Computed values

Task: estimate the transition-state theory on HSE06-D3(BJ)//r2SCAN+rVV10 result for the reaction O-H* + SiCl4 → O-SiCl3* + HCl (first ligand exchange) on α-Al2O3(0001), hydroxylated, 15.3 bridging OH groups/nm² (1.37 nm² slab cell) (remark: r2SCAN+rVV10 missed its lab check on barriers).
Answer: common logarithm of the rate constant in s⁻¹ for the adsorbed reactant to cross the barrier at 300 °C 5.3 and common logarithm of the rate constant in s⁻¹ for the adsorbed reactant to cross the barrier at 400 °C 6.2

Q: What does transition-state theory on r2SCAN+rVV10 give for the reaction O-AlMe2* + O3 → O-AlMe(CH2-OOOH)* (oxidant's insertion; following O-H* + AlMe3 → O-AlMe2* + CH4; the grafted Al is bonded to one O and one OH of the surface) on hydroxylated (101) surface of α-cristobalite SiO2, 4.9 OH nm⁻², all single silanols (1.63 nm² slab cell) (remark: not checked against measurements; a lower path may exist; one determinant describes ozone poorly)?
A: The common logarithm of the rate constant in s⁻¹ for the adsorbed reactant to cross the barrier at 300 °C is 7.8 and the common logarithm of the rate constant in s⁻¹ for the adsorbed reactant to cross the barrier at 400 °C is 8.5.